First-principles data

Crystal  Symmetry  System  Functional  Remark  Result
polar orthorhombic ZrO₂ (space group 29) with cation-site Mg at 6.25% and compensating O vacancies on 3.12% of the O sublattice  -  (001) thin film under +2% epitaxial strain, equal biaxial, one Zr₃₀Mg₂O₆₂ SQS supercell, single-domain, Cartesian 1 along the longest lattice vector of the polar cell, 3 along +P with fluorite as the zero of polarization  r2SCAN  not checked against measurements; the polar phase is strongly distorted  elastic constant C11 188 GPa; elastic constant C22 317 GPa; elastic constant C33 341 GPa; elastic constant C23 100 GPa; elastic constant C13 53 GPa; elastic constant C12 41 GPa
bare α-Al2O3(0001)  -  O atom (in C4H10AlO; bonded to C and Al, and to Al of the surface) of reacted AlMe2(OiPr) (split into C4H10AlO (on Al and O) and CH3 (on Al)), coverage 0.73 per nm²  r2SCAN ΔSCF on r2SCAN+rVV10 geometries  not checked against measurements; other products may be lower  core-level O 1s binding-energy shift (relative to O bonded to C and Al in gaseous AlMe2(OiPr)) 0.75 eV; initial-state part of the O 1s shift (relative to O bonded to C and Al in gaseous AlMe2(OiPr)) 1.68 eV; final-state (screening) part of the O 1s shift (relative to O bonded to C and Al in gaseous AlMe2(OiPr)) -0.93 eV
amorphous InGaZnO₄ quenched at 3 K/ps  -  O atom (bonded to 3 In and 1 Ga; 2.60 Å from the defect) at an O vacancy holding one H (charge +1; as H on metal; the missing O was bonded to 2 In, 1 Ga and 1 Zn; nearest metals In at 2.1 Å, Zn at 2.2 Å, Ga at 2.2 Å, In at 2.8 Å and Ga at 3.3 Å)  HSE06 on r2SCAN geometries  such values missed their lab check; a learned potential made the glass; includes a lasting rearrangement of the glass; the sign means little, as η is near 1  quadrupole coupling C_Q of ¹⁷O 3.53 MHz
[Zn(C₂H₄NO₂)(H₂O)₄]+ in water  -  octahedral, singlet, ligand bound by 1 amine N and 1 carboxyl O; ligand, in any protonation state: glycinate  B3LYP-D4/C-PCM with no outer waters  -  O-H bond length of the most positive H 0.971 Å; zero-point energy 438.4 kJ/mol; coordination number of Zn 6
α-quartz SiO₂  -  Nb-for-Si substitution, total magnetic moment 1 μB for q = 0 and 2 μB for q = -1  HISS  such values missed their lab check  relaxation energy (charge 0, from the geometry of charge -1) 1.38 eV; Huang Rhys factor (charge 0, from the geometry of charge -1) 34; effective phonon energy (charge 0, along the 0/-1 configuration coordinate) 33 meV; relaxation energy (charge -1, from the geometry of charge 0) 1.33 eV; Huang Rhys factor (charge -1, from the geometry of charge 0) 32; effective phonon energy (charge -1, along the 0/-1 configuration coordinate) 34 meV
coincidence interface of Al3Sc(111) with N-terminated WC-type TaN(0001)  -  commensurate 1:4 interface supercell, rotated 0°, TaN strained -1.6%/-1.6%  r2SCAN+rVV10  not checked against measurements; an idealized interface  work of cleaving inside the Al3Sc, leaving its interfacial layer attached 3.01 J/m²
substrate-free ZrO₂ film 8 cation layers thick, cut parallel to the (112) plane of the tetragonal P42/nmc crystal  -  indices based on a 3.6 × 3.6 × 5.2 Å unit cell, bare surfaces  r2SCAN+rVV10  not checked against measurements; it may have no barrier to the lower form; only metastable  spacing between cation layers 1 and 2 (counted from the surface, mean of both faces) 1.407 Å; spacing between cation layers 2 and 3 (counted from the surface, mean of both faces) 2.054 Å; spacing between cation layers 3 and 4 (counted from the surface, mean of both faces) 1.691 Å; spacing between cation layers 4 and 5 (counted from the surface, mean of both faces) 1.903 Å
tetragonal (P42/nmc) HfO2 with Ca on 3.12% of the cation sites and compensating vacancies on 1.56% of the O sites  -  clamped to the polar phase's (001) plane at 0% biaxial strain, in its own lowest orientation, one quasi-random Hf31CaO63 cell  r2SCAN+rVV10  -  effective coordination number of Ca 6.5; mean bond length of Ca 2.326 Å; effective coordination number of Hf 6.4; mean bond length of Hf 2.127 Å; effective coordination number of O 3.2; mean bond length of O 2.130 Å
Rh  -  single vacancy, in the lowest-energy configuration along its migration path  r2SCAN  the same calculation in PBEsol missed its lab check  isotropic principal value of the elastic dipole (positive if it expands the crystal) -8.7 eV
adsorbed NHNH on N/Ti-terminated TiN(100)  -  -  r2SCAN+rVV10//rev-vdW-DF2  the same calculation in rev-vdW-DF2 missed its lab check on binding energies  harmonic free energy of adsorption at 10 Pa (200 °C) -1.02 eV; harmonic free energy of adsorption at 10 Pa (300 °C) -0.77 eV; harmonic free energy of adsorption at 10 Pa (400 °C) -0.52 eV
adsorbed AlH₂Cl on Al/Co-terminated CoAl(110)  -  -  rev-vdW-DF2  this method missed its lab check  adsorption energy (negative if bound) -3.53 eV; formation energy (against Al(s), HCl(g) and H2(g)) -3.72 eV
4-cation-layer rutile (P42/mnm) GeO₂(101) slab in vacuum  -  pristine surface  r2SCAN+rVV10  not checked against measurements; the k-mesh can miss a band edge  ionisation energy (mean of both faces) 7.79 eV; electron affinity (mean of both faces) 5.62 eV; calculated band gap (counting any surface states) 2.2 eV
gaseous TiMe4  -  name: tetramethyltitanium  r2SCAN-D4//ωB97X-D3(BJ)  not checked against measurements  vertical ionization energy 9.01 eV; adiabatic ionization energy (the cation is rearranged) 7.27 eV; vertical electron affinity 0.04 eV; adiabatic electron affinity 0.40 eV; anion vertical detachment energy 0.71 eV
C  Fd-3m  In on C's site  HSE06  not checked against measurements  highest stable charge 1 e; lowest stable charge -1 e
ZnO (zinc oxide)  -  Fe-for-Zn substitution, isotropic average, defect density 1e20 cm-3, +1 charge state, 5 unpaired spins, electron-phonon scattering not included  HSE06 (partly with r2SCAN force constants) + T-matrix and Boltzmann transport  the same calculation in r2SCAN missed its lab check on dopants that give free carriers; the defect's scattering is probably a little low; leaves out scattering by the defect's spin or reorientation  lattice thermal conductivity at 300 K (with only the defect's force-constant change) 50.7 W/(m K)
gaseous HfCl  -  name: hafnium monochloride  ωB97M-V without VV10//ωB97X-D3(BJ)  not checked against measurements  mean static electronic polarizability 14.1 Å³